First-principles data

Crystal & Symmetry & System & Functional & Remark & Result \\
\hline
ordered Cd$_{0.5}$Hg$_{0.5}$S$_{0.5}$Te$_{0.5}$ & R3m & under 0.5 GPa & r2SCAN & - & lowest optical phonon frequency at Γ (imaginary shown as negative) 20.24 1/cm \\
Sr2NCl & R-3m & - & PBE & - & lowest optical phonon frequency at Γ (imaginary shown as negative) 101.9 1/cm; direction-averaged optical dielectric constant 4.677; n$_{∞}$ (orientational average) 2.163 \\
ZrNi$_{6}$Si$_{6}$ & P6/mmm & - & MACE-MPA-0 (machine-learned potential) & - & lowest optical phonon frequency at Γ (imaginary shown as negative) -51.07 1/cm \\
ordered Ge$_{0.5}$Si$_{0.5}$S$_{2}$ & I-4 & -1.5% uniaxial deformation along [001] & PBE & - & lowest optical phonon frequency at Γ (imaginary shown as negative) 99.77 1/cm \\
cubic CsPbF$_{3}$ & - & (001) in-plane biaxial strain of -1.5% & PBE & doubtful & lowest optical phonon frequency at Γ (imaginary shown as negative) -50.49 1/cm \\
zinc-blende Si$_{0.5}$Ge$_{0.5}$ & F-43m & (001) plane strained biaxially by -2.25%, remaining dimensions unchanged & PBE & - & lowest optical phonon frequency at Γ (imaginary shown as negative) 416.3 1/cm \\
ordered ZnSe$_{0.5}$Te$_{0.5}$ & P3m1 & +3% shear, axes [11-20] and [1-100] & Stillinger-Weber (force field) & - & lowest optical phonon frequency at Γ (imaginary shown as negative) 75.52 1/cm \\
NaCl-type SnSb & - & +1% uniaxial deformation along [001] & PBEsol & - & lowest optical phonon frequency at Γ (imaginary shown as negative) 67.39 1/cm \\
NbS$_{2}$ & - & nanosheet & PBEsol & - & lowest optical phonon frequency at Γ (imaginary shown as negative) 215.9 1/cm \\
MoSeTe & P-6m2 & - & PBE+D3(BJ) & - & lowest optical phonon frequency at Γ (imaginary shown as negative) 31.63 1/cm \\
Al2B3N2P3 & Cm & - & MACE-MPA-0 (machine-learned potential) & - & lowest optical phonon frequency at Γ (imaginary shown as negative) 100.4 1/cm \\
ordered Sn$_{0.25}$Ge$_{0.25}$Si$_{0.5}$O$_{2}$ & Immm & - & MACE-MPA-0 (machine-learned potential) & - & lowest optical phonon frequency at Γ (imaginary shown as negative) 138.4 1/cm \\
Nb3W3Al2 & R32 & - & PET-OMAD-S (machine-learned potential) & - & lowest optical phonon frequency at Γ (imaginary shown as negative) 89.85 1/cm \\
PtNi$_{3}$Ge$_{2}$Si$_{2}$ & P4mm & - & SevenNet-l3i5 (machine-learned potential) & - & lowest optical phonon frequency at Γ (imaginary shown as negative) 53.60 1/cm \\
ordered Sr$_{0.5}$Ca$_{0.5}$HfO$_{3}$ & I-42m & - & SevenNet-l3i5 (machine-learned potential) & - & lowest optical phonon frequency at Γ (imaginary shown as negative) -129.5 1/cm \\
K2WO4 & C2/m & - & PBEsol & - & lowest optical phonon frequency at Γ (imaginary shown as negative) 27.86 1/cm \\
MgCdScGa$_{3}$O$_{8}$ & R3m & - & MACE-MPA-0 (machine-learned potential) & - & lowest optical phonon frequency at Γ (imaginary shown as negative) 115.7 1/cm \\
CuAsPCl & P3m1 & - & LDA & - & lowest optical phonon frequency at Γ (imaginary shown as negative) 44.90 1/cm \\
Ge2ZrTiO6 & P4mm & - & MACE-MPA-0 (machine-learned potential) & - & lowest optical phonon frequency at Γ (imaginary shown as negative) -173.5 1/cm \\
InAs & - & (110) plane strained biaxially by +3%, remaining dimensions unchanged & PBE & - & lowest optical phonon frequency at Γ (imaginary shown as negative) 182.2 1/cm \\
B$_{2}$NP & R3m & (0001) in-plane biaxial strain of +1% & LDA & - & lowest optical phonon frequency at Γ (imaginary shown as negative) 292.5 1/cm \\
Pb3SnSe2Te2 & Pmmm & - & PET-MAD-S 1.6 (machine-learned potential) & - & lowest optical phonon frequency at Γ (imaginary shown as negative) -71.57 1/cm \\
MoS$_{2}$ & - & nanosheet & PBE & - & lowest optical phonon frequency at Γ (imaginary shown as negative) 275.2 1/cm \\
ordered Cs$_{0.5}$Rb$_{0.5}$F & P4/mmm & - & PET-MAD-S 1.6 (machine-learned potential) & - & lowest optical phonon frequency at Γ (imaginary shown as negative) 46.72 1/cm \\